## bond scission of adsorbed CH$_{2}$CCH that gives CH$_{2}$CC* and H* on iridium (211)
r²SCAN+rVV10//rev-vdW-DF2 results
remark: not checked against measurements
reaction energy with each species adsorbed separately: -0.47 eV

## interstitial Cu in 42% H a-SiC:H, charge state 0, ground-state site in each structural model, averaged over models
DD-PBE0 on r²SCAN geometries results
remark: not checked against measurements; the glass is a bond-switching model
E$_{sol}$ vs. isolated Cu atom: -1.18 eV

## InGaZnO$_{4}$ (amorphous, bare surface), surface Ga atom (bonded to 3 O, and to F of the adsorbate; 1.1 Å below the adsorbate-free surface's top heavy atom) beside intact adsorbed MoF6, coverage 0.86 × 10¹⁴ cm⁻²
r²SCAN ΔSCF on r²SCAN+rVV10 geometries results
remark: its lab check passed, but had no case like this; one small patch, and a learned potential made the glass; partly dissociated, with a bond stretched by over 18%; its calibration, in a metal, may not carry over; a bond of the surface opens
BE(Ga 2p3/2) relative to E$_{vac}$ of the surface prior to adsorption (single-line experimental calibration): 1124.04 eV

## H_i defect in amorphous In-Ga-Zn oxide, cation ratio In:Ga:Zn = 2:1:3, H bound to Ga/In at 1.61/2.07 Å, q = -1, no O closer to H than the one at 2.63 Å
DFT-r2SCAN results
remark: a learned potential made the glass; this method's wavenumbers just missed their lab check
ω$_{max}$ of H (harmonic): 1702 cm⁻¹
QTAIM charge of H: -0.42 e

## gaseous TaCl(OH)⁻, anion of: chloro(hydroxo)tantalum
ωB97M-V//ωB97X-D3(BJ) results
remark: a ground state's spin is unsure
spin degeneracy of the electronic ground state: 3

## SiCl$_{3}$I/Mo$_{3}$Si(110) (Si-terminated)
detailed balance with unit sticking on r²SCAN+rVV10//rev-vdW-DF2 results
remark: the same calculation in rev-vdW-DF2 missed its lab check on binding energies; an adsorbed state has a lower form, perhaps behind a barrier
log₁₀ of the desorption rate coefficient in s⁻¹ at 200 °C: 9.4
log₁₀ of the desorption rate coefficient in s⁻¹ at 300 °C: 10.6
log₁₀ of the desorption rate coefficient in s⁻¹ at 400 °C: 11.4

## amorphous oxide with a metal composition of In:Ga:Zn = 2:1:2, Zn atom (bonded to 4 O; 3.48 Å from the defect) at an O vacancy holding one H (charge +1; as H on metal; the missing O was bonded to 3 In; nearest metals In at 2.1 Å, In at 2.1 Å, In at 2.6 Å, In at 3.3 Å and Zn at 3.5 Å)
HSE06 on r²SCAN geometries results
remark: such values missed their lab check; a learned potential made the glass
C_Q(⁶⁷Zn): 24.1 MHz

## ALD surface step Co(CH$_{3}$CH(CH$_{2}$)NC(CH$_{3}$)NCH(CH$_{3}$)CH$_{3}$)* → Co* + CH$_{3}$CH(CH$_{2}$)NC(CH$_{3}$)NCH(CH$_{3}$)CH$_{3}$* on the Al/Co-terminated CoAl(110) slab
RPBE//rev-vdW-DF2 results
remark: this method puts whole depositions too far uphill; the program warned about an electronic state; may include the slab's own magnetism
reaction energy with each species adsorbed separately: 0.29 eV

## bare NiSi(010), in the setting Pnma, whose b is the shortest axis, intact adsorbed hexafluorobutadiene, coverage 0.89 per nm²
r²SCAN on r²SCAN+rVV10 geometries results
remark: the thin slab distorts; the surface is metastable, as it has a lower form; at best metastable, as a reacted form is lower
Φ_(surface+adsorbate): 5.33 eV

## gas-phase reaction HN(CH3)2 + Si(OCH3)(OSiH3)3 → CH3OH + Si(OSiH3)3(N(CH3)2), second reactant: a molecular model of a methoxy group; surface modeled: silica
PW6B95-D3(BJ)//ωB97X-D3(BJ) results
remark: not checked against measurements
Δ$_{r}$H(298 K): 44.0 kJ/mol

## a-SiO$_{2}$ with an OH site density of 4.1 sites/nm², reaction O-H* + RuCpEt(CO)2 → O-Ru(C5H5)(CO)2* + C2H6 (RuCpEt(CO)2 = dicarbonyl(cyclopentadienyl)(ethyl)ruthenium) at a full inhibitor layer of (dimethylamino)trimethylsilane (bound by SiMe3(NMe2) + H* → SiC3H9* + C2H7N; 2.8 per nm²), 1.45 nm² supercell, gas pressure 10 Pa
transition-state theory on HSE06-D3(BJ)//r²SCAN+rVV10 results
remark: not checked against measurements; from a constrained structure, not a true saddle; one patch of a glass that a learned potential made; the slab has a lower form; with estimated vibrations
log10[k(250 °C)/s⁻¹] for the adsorbed precursor state reacting: -25.1

## pristine p(2×2)-reconstructed Si(100) with buckled dimers, intact adsorbed GaEt3, coverage 0.85 × 10¹⁴ cm⁻²
r²SCAN on r²SCAN+rVV10 geometries results
remark: at best metastable, as a reacted form is lower
vacuum-level shift upon adsorption (vs. the adsorbate-free surface): -0.24 eV

## gas-phase reaction Sc(N(CH3)2)3 → Sc(N(CH3)2)2(CH3N) + CH3
r²SCAN-D4//PBE0-D3(BJ) results
remark: not checked against measurements
Δ$_{r}$H(298 K): 300.9 kJ/mol

## zinc-blende GaAs [F-43m], vacancy of Ga, charge -1, spin 1, about C3v symmetry, nucleus: Ga with 4 As at 2.45 to 2.46 Å, 4.86 Å from the atom with the most spin, mean of 3 alike
DFT-HSE06 results
remark: probably depends on the cell's size
site spin magnetisation (Voronoi-cell integration): -0.001 electrons
spin-up minus spin-down s occupation in the atom's PAW sphere: -0.001 electrons
spin-up minus spin-down p occupation in the atom's PAW sphere: -0.002 electrons
N$_{d}$↑ − N$_{d}$↓ in the atom's PAW sphere: 0.001 electrons

## trimethylindium adsorbed on clean MgO(100), adsorbed as the whole molecule, 0.71 per square nanometre
r²SCAN+rVV10 results
adsorbate net charge from Bader analysis: -0.17 e
vacuum energy level shift on adsorption: 0.33 eV

## ZB AlN containing 8.33% indium (cation basis), zero external stress, random alloy modelled by one Al$_{44}$In$_{4}$N$_{48}$ SQS
DFT-r2SCAN results
remark: the same calculation in HSE06 missed its lab check
calculated band gap E$_{g}$ (counting any defect levels): 3.70 eV

## adsorbate-free Rh (111) facet, Si atom (in BrSi; bonded to Br, and to 3 Rh of the surface) of reacted SiBr4 (split into BrSi (on Rh) and 3 × Br (on Rh)), coverage 1.01 × 10¹⁴ cm⁻²
PBEsol ΔSCF on r²SCAN+rVV10 geometries results
remark: not checked against measurements; other products may be lower
ΔBE(Si 2p3/2) vs. Si bonded to 4 Br in gas-phase SiBr$_{4}$, after adding the work function Φ of the adsorbate-free surface: -4.37 eV

## adsorbate-free Ru (0001) facet, Cl atom (bonded to Nb, and to 2 Ru of the surface; one of 2 alike) of intact adsorbed NbCl5, coverage 0.99 × 10¹⁴ cm⁻²
r²SCAN on r²SCAN+rVV10 geometries results
Bader charge on Cl in the ground state: -0.52 e
q$_{Bader}$(Cl) with the core hole (hole charge included): -0.05 e
extra electrons in the adsorbate's Bader volumes with the core hole relative to the ground state (overestimate of charge transfer): 0.67

## neutral Te atom interacting with a neutral La atom in vacuum, lowest-energy electronic state found
scalar-relativistic r²SCAN results
energy of the highest occupied orbital at an internuclear distance of 2.4 Å: -3.52 eV

## HBr adsorbed on Mo(110) precovered with 5.3 Br per nm², 1.12 nm² cell
rev-vdW-DF2 results
remark: this method missed its lab check on clean surfaces
energy of adsorption (negative = exothermic): -0.32 eV
shift in adsorption energy vs. the clean surface (positive if weaker): 0.20 eV

## N-for-O substitution in amorphous In-Ga oxide with 2 In to every 1 Ga, parent site O, CN = 3: Ga (1.81 Å), In (2.14 Å), In (2.28 Å)
DD-PBE0 results
remark: a learned potential made the glass; not checked against measurements, and a related check on crystals missed; a single hole may be bound too weakly; one site in one model
(1+/0) donor level below the conduction band: 1.33 eV
(0/1−) acceptor level below the conduction band: 0.65 eV
(1+/0) donor level above the valence band: 2.09 eV
(0/1−) acceptor level above the valence band: 2.77 eV

## neutral He atom interacting with a neutral Ru atom in vacuum, head-on impact, CM-frame energies, lowest electronic state obtained
scalar-relativistic Hartree-Fock results
remark: not checked against measurements
minimum interatomic separation R$_{min}$ in a collision at 1000 eV: 0.2682 Å
minimum interatomic separation R$_{min}$ in a collision at 3000 eV: 0.1506 Å

## a free-standing (011) film of 8 cation layers cut from polar orthorhombic (Pca21) Hf0.5Zr0.5O2, polar axis c, Hf and Zr in alternate planes, with 1 × (NH2⁻ added on the positive face and H⁺ added on the negative face) per 37 Å² cell
one-shot HSE06 on r²SCAN+rVV10 orbitals and geometries results
remark: not checked against measurements
γ$_{surf}$ (mean of both faces, relative to the crystal and free NH3 at 0 K): 1.22 J m⁻²
formation energy relative to monoclinic P21/c bulk and gas-phase NH$_{3}$ at 0 K: 421.7 meV per cation
ΔE$_{bulk}$ of the parent phase relative to the m-phase (P21/c): 66.1 meV per cation

## Al [Fm-3m], cleavage through a sheet of Au on Al sites in the (111) plane, 3.63 Au per nm² or 1 per 4 primitive cells of the plane, neutral cell, cut between atomic planes 2.30 Å apart, with Au on the relaxed surface after cleaving
DFT-r2SCAN results
work function (of the face with Au): 4.14 eV